Calculated properties

Task: estimate the PBEsol result for AlAgNa$_{2}$Sb$_{2}$ in P$\bar{4}$m2.
Answer: D$_{calc}$ 4.80 g/cm^3, ΔE vs. competing phases 43 meV per atom and electronic density of states at the Fermi level N(E$_{F}$) 0.08 per eV per atom

Task: estimate the r2SCAN result for YGe$_{2}$ in I4$_{1}$/amd.
Answer: D$_{calc}$ 5.99 g/cm^3, ΔE vs. competing phases 122 meV per atom, cohesive energy 4.53 eV per atom and electronic density of states at the Fermi level N(E$_{F}$) 0.33 per eV per atom

Q: What does r2SCAN give for La3ThSi8 in C222?
A: The D$_{calc}$ is 5.64 g/cm^3, the ΔE vs. competing phases is 14 meV per atom, the cohesive energy is 5.26 eV per atom and the electronic density of states at the Fermi level N(E$_{F}$) is 0.50 per eV per atom.

Q: What does r2SCAN give for HfWC2 in R-3m?
A: The D$_{calc}$ is 14.25 g/cm^3, the ΔE vs. competing phases is 126 meV per atom, the cohesive energy is 7.92 eV per atom and the electronic density of states at the Fermi level N(E$_{F}$) is 0.26 per eV per atom.

Task: estimate the r2SCAN result for Fe3Al2B2 in Cmmm.
Answer: D$_{calc}$ 5.77 g/cm^3, ΔE vs. competing phases 29 meV per atom, cohesive energy 5.06 eV per atom and electronic density of states at the Fermi level N(E$_{F}$) 0.34 per eV per atom

Q: What does r²SCAN+U give for Mn$_{9}$Sm$_{7}$O$_{28}$ in Pm?
A: The D$_{calc}$ is 6.63 g/cm^3 and the ΔE vs. competing phases is 17 meV per atom.

Task: estimate the revTPSS result for Os$_{2}$BaAs$_{2}$ in I4/mmm.
Answer: D$_{calc}$ 10.51 g/cm^3 and electronic density of states at the Fermi level N(E$_{F}$) 0.44 per eV per atom

Q: What does rev-vdW-DF2 give for NO$_{4}$SF in P1?
A: The D$_{calc}$ is 2.21 g/cm^3 and the ΔE vs. competing phases is -5 meV per atom.

Task: estimate the r2SCAN result for MnReB$_{2}$ in Pmc2$_{1}$.
Answer: D$_{calc}$ 11.64 g/cm^3, cohesive energy 6.11 eV per atom and electronic density of states at the Fermi level N(E$_{F}$) 0.34 per eV per atom

Q: What does r²SCAN+U give for Hf3V4O16 in P-1?
A: The D$_{calc}$ is 6.49 g/cm^3 and the ΔE vs. competing phases is 61 meV per atom.

Q: What does r2SCAN give for TiBi$_{8}$F$_{6}$ in P4/nmm?
A: The D$_{calc}$ is 7.64 g/cm^3, the ΔE vs. competing phases is 57 meV per atom and the cohesive energy is 3.51 eV per atom.

Task: estimate the r2SCAN result for Al$_{5}$ScN$_{5}$ in P3m1.
Answer: D$_{calc}$ 3.31 g/cm^3, ΔE vs. competing phases 70 meV per atom, cohesive energy 5.71 eV per atom and electronic density of states at the Fermi level N(E$_{F}$) 0.09 per eV per atom

Task: estimate the r²SCAN+rVV10 result for GaInTl$_{2}$Te$_{4}$ in C2/c.
Answer: D$_{calc}$ 6.65 g/cm^3, ΔE vs. competing phases 46 meV per atom and cohesive energy 2.96 eV per atom

Q: What does r2SCAN give for TiZrS$_{3}$ in C2/m?
A: The D$_{calc}$ is 4.03 g/cm^3, the cohesive energy is 5.60 eV per atom and the electronic density of states at the Fermi level N(E$_{F}$) is 0.296 per eV per atom.

Q: What does r²SCAN+U give for YCuPt2O6 in Cmmm?
A: The D$_{calc}$ is 8.89 g/cm^3, the ΔE vs. competing phases is 138 meV per atom and the electronic density of states at the Fermi level N(E$_{F}$) is 0.18 per eV per atom.

Q: What does r2SCAN give for PtOsW$_{6}$ in Pm$\bar{3}$?
A: The D$_{calc}$ is 19.75 g/cm^3, the ΔE vs. competing phases is 141 meV per atom, the cohesive energy is 7.64 eV per atom and the electronic density of states at the Fermi level N(E$_{F}$) is 0.76 per eV per atom.